Calculated properties

gas-phase dissociative ionization e⁻ + SiH3(StBu) → SiH2(StBu)⁺ + H + 2 e⁻ by CCSD(T)//ωB97X-D3(BJ) (remark: not checked against measurements) -> thermochemical onset at 0 K 10.46 eV
a-InGaZnO$_4$ obtained at a quenching rate of 270 K ps⁻¹, Ga atom (bonded to 4 O; to 5 O without the defect; 3.12 Å from the defect) at an O vacancy (charge +2; the missing O was bonded to 1 In, 1 Ga and 1 Zn; nearest metals Zn at 2.1 Å, In at 2.5 Å, Ga at 3.0 Å, Ga at 3.1 Å and Ga at 3.5 Å) by LAK on r2SCAN geometries (remark: such values missed their lab check; a learned potential made the glass; the sign means little, as η is near 1) -> gallium-71 quadrupolar coupling C_Q -19.6 MHz
H/Si(111) at a coverage of one H on every top-layer Si atom, etch step (*Si)GeCl3 + HCl(g) → *SiH + GeCl4(g) (HCl breaking the last Ge-Si back bond), supercell cross-section 1.15 nm² by HSE06-D3(BJ)//r2SCAN+rVV10 (remark: its k-points omit Γ, so the gap may be too wide) -> calculated energy gap E$_g$ of the thin slab with its surface states prior to the reaction 1.85 eV, E$_{HOMO}$ − E$_{vac}$ of the slab before reaction -5.97 eV, E$_{LUMO}$ − E$_{vac}$ of the slab before reaction -4.12 eV, calculated energy gap E$_g$ of the thin slab with its surface states at the transition state 1.60 eV, calculated HOMO–LUMO gap of the thin slab after the step (including surface states, any gaseous product removed) 1.85 eV, top of the slab's occupied states relative to vacuum at the end of the step, with any evolved gas removed -5.27 eV
dehydrated a-SiO$_2$ (strained, exposed Si sites, 1.4 free OH nm⁻²), O atom (in C2F3O2; bonded to C, and to Si of the surface) of reacted CF3COOH (split into C2F3O2 (on Si) and H (on O)), adsorbed at a surface density of 0.69 × 10¹⁴ per cm² by HSE06 ΔSCF on r2SCAN+rVV10 geometries (remark: not checked against measurements; one small patch, and a learned potential made the glass; the surface is metastable, as it has a lower form; other products may be lower) -> O 1s binding energy minus that of O bonded to C in gaseous CF$_3$COOH 0.32 eV
NiSi(010) (clean surface, Pnma indexing, b = shortest axis), surface Ni atom (bonded to H and 4 Si; 0.2 Å above the adsorbate-free surface's top heavy atom) beside intact adsorbed SiHMe3, adsorbed at a surface density of 0.89 × 10¹⁴ per cm² by r2SCAN+rVV10 (remark: the thin slab distorts; the surface is metastable, as it has a lower form) -> bond distance R(Ni–H) 1.63 angstrom, smallest bond length d(Ni–Si) 2.25 angstrom, distance from Ni to its farthest bonded Si neighbor 2.37 angstrom
germanium-I, Zn interstitial, 1e20 neutral defects per cm³ at 300 K, in the relaxation time approximation by PBEsol (partly with r2SCAN force constants) + T-matrix and Boltzmann transport (remark: the same calculation in r2SCAN missed its lab check; from a small supercell, whose images affect the defect strongly; the host's gap nearly or wholly closes in this functional; sensitive to a small gap between the defect's levels) -> phonon frequency at 50% cumulative lattice thermal conductivity 0.92 THz, phonon MFP at 50% thermal conductivity accumulation 920 nm
bcc Mo Σ5 (210)[001] symmetrical tilt grain boundary with W impurity, one solute per 0.89 nm² of boundary area by r2SCAN (remark: this method missed its lab check) -> segregation energy at the most stable site, relative to a substitutional site in bulk Mo (negative = favorable segregation) -0.01 eV
dissociative (e,2e) ionization of gas-phase Au(N$_2$) to Au⁺ and neutral N$_2$ by CCSD(T)//ωB97X-D3(BJ) (remark: not checked against measurements) -> thermochemical onset at 0 K 9.18 eV
gaseous BHMeCl, name: chloro(methyl)borane by ωB97M-V without VV10//ωB97X-D3(BJ) -> net dipole moment 1.34 D
the reaction O3* → O2* + O* on Ru(0001) precovered with 1.3 PhEt per nm², 1.59 nm² cell, PhEt: ethylbenzene by RPBE//rev-vdW-DF2 (remark: an adsorbed state may be short-lived; no saddle, as the path falls straight to the products; a reactant or product has no intact minimum) -> height of the proposed path's energy maximum above the individually adsorbed products 3.23 eV
step in which adsorbed CHCHC and adsorbed O react to give adsorbed CCHC and adsorbed OH on Rh(111) by harmonic transition-state theory on r2SCAN+rVV10//rev-vdW-DF2 (remark: the same calculation in rev-vdW-DF2 missed its lab check on barriers; the slab's lower magnetic state isn't used) -> log10 k$_{fwd}$ (s⁻¹ per site, unit coverages) at 200 °C -2.6, log10 k$_{fwd}$ (s⁻¹ per site, unit coverages) at 300 °C 0.2, log10 k$_{fwd}$ (s⁻¹ per site, unit coverages) at 400 °C 2.2, log₁₀(k_−1/s⁻¹), reverse step, per site with θ = 1 for each reacting adsorbate, T = 300 °C 3.8
hydroxylated monoclinic HfO2(-111), with 2.3 terminal OH and 2.3 bridging OH per nm², surface Hf atom (bonded to 6 O, and to O of the adsorbate; 1.8 Å below the adsorbate-free surface's top heavy atom) beside intact adsorbed CF3COOH, coverage 0.76 per nm² by r2SCAN ΔSCF on r2SCAN+rVV10 geometries (remark: its lab check passed, but had no case like this; at best metastable, as a reacted form is lower; a bond of the surface opens; less sure for a transition metal in a compound) -> Hf 4f7/2 binding energy shift relative to the substrate peak 0.20 eV, initial-state contribution to the substrate-referenced hafnium 4f7/2 binding-energy shift 0.10 eV, Hf 4f7/2 core-level shift from the substrate line (final-state part only) 0.10 eV
clean germanium (001) surface with a 2×1 reconstruction, neutral In atom on Ge's site, periodic surface cell, 1.28 nm² by rev-vdW-DF2//r2SCAN+rVV10 (remark: r2SCAN+rVV10 missed its lab check; includes a rearrangement of the surface) -> ΔE$_{seg}$ (L9 → L3, sub-dimer-row site), <0 favourable -0.31 eV
electron-induced dipolar dissociation of gaseous TaH$_2$ into H⁻ and TaH⁺ by CCSD(T)//ωB97X-D3(BJ) (remark: not checked against measurements; a ground state's spin is unsure) -> thermochemical onset at 0 K 9.29 eV
bimolecular gas-phase exchange WOCl$_4$ + Si$_2$H$_6$ → WH(O)Cl$_3$ + SiH$_3$SiH$_2$Cl by transition-state theory with Eckart tunneling on PW6B95-D3(BJ)//ωB97X-D3(BJ) (remark: not checked against measurements; part of the path wasn't followed, so the barrier may be higher) -> log10 of the bimolecular rate constant in cm³/(molecule·s) at 100 °C (high-pressure limit) -24.3, log10 of the bimolecular rate constant in cm³/(molecule·s) at 200 °C (high-pressure limit) -22.3, log10 of the bimolecular rate constant in cm³/(molecule·s) at 300 °C (high-pressure limit) -20.9, log10 of the bimolecular rate constant in cm³/(molecule·s) at 400 °C (high-pressure limit) -19.9
amorphous multicomponent oxide with In, Ga and Zn cations in a mole ratio of 2:1:1, O atom (bonded to 2 In and 1 Ga; 1.84 Å from the defect) at an O vacancy holding two H (charge +2; as one H on metal and a hydroxyl; the missing O was bonded to 3 In; nearest metals In at 1.9 Å, In at 2.1 Å, In at 2.3 Å, In at 3.1 Å and Ga at 3.3 Å) by r2SCAN (remark: such values missed their lab check; a learned potential made the glass; the sign means little, as η is near 1) -> ¹⁷O NMR quadrupolar coupling parameter C_Q 3.37 MHz, η (EFG) 0.93